| Compound | Symmetry | Functional | me* along a [m_0] | Electron effective mass along c [m_0] | Effective mass of electrons along the crystallographic b axis [m_0] |
|---|---|---|---|---|---|
| CCl2F2 | Fdd2 | r2SCAN+rVV10 | 2.1 | 3.4 | 5.5 |